Relaxed structures from a DFT study of the aqueous cleavage of the Ta-N bond of TaO(OH)2-NHTaO(OH)2 (a cluster model of the oxidised surface of a nitride of Ta) by water; 3 further explicit waters, hydrolysis

They can include metastable forms and fragments. Learned potentials proposed many of the starting structures.

The products' complex (13 H, 1 N, 10 O and 2 Ta atoms, singlet), relaxed in B3LYP-D4 in a continuum of water:
26
pbc="F F F"
O 2.354 -2.402 -0.367
Ta 0.856 -1.392 -1.08
O 1.502 0.041 0.502
O 0.606 -2.444 -2.674
N 2.531 -0.231 -2.217
Ta -2.224 1.052 1.47
O -0.457 -2.131 0.106
O -0.248 1.233 1.966
O -1.588 1.883 -0.246
O -3.89 2.133 1.314
O -2.526 -0.616 0.908
O -0.209 0.094 -1.606
O -2.591 0.904 3.398
H 0.796 0.528 1.061
H 2.17 0.227 -3.059
H 2.939 0.507 -1.637
H -0.044 1.017 2.888
H -1.255 -1.613 0.406
H -4.103 2.498 0.443
H 2.164 -0.291 1.128
H 3.304 -0.832 -2.514
H 1.128 -3.224 -2.916
H -1.257 2.793 -0.26
H -0.675 0.839 -1.131
H 3.178 -2.209 0.102
H -2.461 1.636 4.018

The reactants' complex (13 H, 1 N, 10 O and 2 Ta atoms, singlet), relaxed in B3LYP-D4 in a continuum of water:
26
pbc="F F F"
O 0.43 -2.376 0.232
Ta 0.42 -1.058 1.444
O 2.129 -0.141 0.908
O -1.43 -1.236 2.115
N -0.453 0.542 0.129
Ta -0.246 0.757 -2.099
O -2.183 0.53 -2.052
O -0.049 0.469 -4.014
O -0.269 2.682 -2.144
O 0.357 0.811 2.998
O -0.223 -1.498 -2.102
O 1.255 -1.988 2.977
O 1.608 0.598 -1.618
H 2.462 0.642 1.371
H -0.015 1.408 0.462
H -1.44 0.643 0.374
H -0.17 0.659 3.8
H -2.793 0.175 -1.391
H -1.902 -0.537 2.591
H 0.055 -0.373 -4.48
H -1.054 -1.91 -2.386
H 1.212 1.148 3.312
H 0.031 -1.93 -1.221
H 1.399 -1.54 3.824
H 1.946 0.329 -0.723
H -1.077 3.193 -2.308
